4H-Ag [P63/mmc], -2% biaxial strain in the (0001) plane; PET-OMAD-S (machine-learned potential); energy difference ΔE with respect to the unstrained lattice: 9.595 meV atom⁻¹; mean in-plane stress (negative in compression): -4.815 GPa
ordered Sn<sub>0.25</sub>Si<sub>0.75</sub> [Pmmn], -1.5% equibiaxial strain in (010); GGA-PBEsol; energy difference ΔE with respect to the unstrained lattice: 5.474 meV atom⁻¹; mean in-plane stress (negative in compression): -2.463 GPa
Si<sub>2</sub>CN<sub>4</sub> [Aea2], +2.4% uniaxial deformation along [100]; r2SCAN+rVV10; energy difference ΔE with respect to the unstrained lattice: 3.219 meV atom⁻¹; tension-positive uniaxial stress: 3.302 GPa
Mg<sub>5</sub>ZnO<sub>6</sub> (magnesium zinc oxide) [P-3m1], +0.75% equibiaxial strain in (0001); GGA-PBEsol; energy difference ΔE with respect to the unstrained lattice: 1.114 meV atom⁻¹; mean in-plane stress (negative in compression): 2.793 GPa
ordered In<sub>0.5</sub>Ga<sub>0.5</sub>N [R-3m], +1.6% equibiaxial strain in (10-10); GGA-PBEsol; energy difference ΔE with respect to the unstrained lattice: 5.189 meV atom⁻¹; mean in-plane stress (negative in compression): 5.120 GPa
cubic trivanadium silicide, -3% uniaxial deformation along [110]; PET-MAD-S 1.6 (machine-learned potential); energy difference ΔE with respect to the unstrained lattice: 8.198 meV atom⁻¹; tension-positive uniaxial stress: -6.816 GPa
samarium nickel phosphide (SmNi₂P₂) [Fmmm, no. 69], +1% (001) biaxial strain; SevenNet-l3i5 (machine-learned potential); energy difference ΔE with respect to the unstrained lattice: 1.747 meV atom⁻¹; mean in-plane stress (negative in compression): 1.913 GPa
GaAlN2 [I-42d], +0.8% biaxial strain in the (100) plane; r²SCAN; energy difference ΔE with respect to the unstrained lattice: 1.067 meV atom⁻¹; mean in-plane stress (negative in compression): 2.244 GPa
LiScNiSi (lithium scandium nickel silicide) [F-43m], +2.4% equibiaxial strain in (001); rev-vdW-DF2; energy difference ΔE with respect to the unstrained lattice: 9.078 meV atom⁻¹; mean in-plane stress (negative in compression): 4.540 GPa
PbCd<sub>2</sub>S<sub>3</sub> (lead cadmium sulfide) [Imm2], +4.5% uniaxial deformation along [001]; r²SCAN; energy difference ΔE with respect to the unstrained lattice: 2.820 meV atom⁻¹; tension-positive uniaxial stress: 0.790 GPa
Co-Ag-Al compound Co<sub>2</sub>AgAl [P3m1], -1% uniaxial deformation along [1-100]; SevenNet-l3i5 (machine-learned potential); energy difference ΔE with respect to the unstrained lattice: 0.439 meV atom⁻¹; tension-positive uniaxial stress: -1.002 GPa
brownmillerite-type Sr<sub>2</sub>In<sub>2</sub>O<sub>5</sub>, -0.8% uniaxial deformation along [100]; GGA-PBEsol; energy difference ΔE with respect to the unstrained lattice: 0.317 meV atom⁻¹; tension-positive uniaxial stress: -0.821 GPa
cubic sodium antimonide, -0.5% uniaxial deformation along [001]; vdW-DF3-opt1; energy difference ΔE with respect to the unstrained lattice: 0.023 meV atom⁻¹; tension-positive uniaxial stress: -0.047 GPa
Ir-Ga-Al compound Ir<sub>3</sub>Ga<sub>2</sub>Al [P4/mmm], +1.5% equibiaxial strain in (001); r²SCAN; energy difference ΔE with respect to the unstrained lattice: 7.300 meV atom⁻¹; mean in-plane stress (negative in compression): 5.176 GPa
KAlSeTe [I2<sub>1</sub>2<sub>1</sub>2<sub>1</sub>], +1.2% uniaxial deformation along [010]; MACE-MPA-0 (machine-learned potential); energy difference ΔE with respect to the unstrained lattice: 0.513 meV atom⁻¹; tension-positive uniaxial stress: 0.415 GPa
InGa4P3As2 [R3m], +0.5% uniaxial strain along [11-20]; SevenNet-0+D3(BJ) (machine-learned potential); energy difference ΔE with respect to the unstrained lattice: 0.120 meV atom⁻¹; tension-positive uniaxial stress: 0.354 GPa